Calculated properties

amorphous SiBCN with 8 at.% H (Si28B24N54C8H10 model), reaction B-C + H2O → B-OH + H-C of one molecule with one B-C bond, at one 1.6 Å bond picked as typical, with the attacked B bonded to 2 N and 1 C, and the leaving C to 4 B at angles of 108°, 118° and 119° to the bond, at the transition state by r2SCAN+rVV10 (remark: the glass is a bond-switching model) => net Bader charge of the boron atom under attack 2.24 e, q_Bader(leaving C) -2.32 e, net Bader charge on the reacting molecule's O -1.37 e, Bader charge q(H) of the transferred atom 0.45 e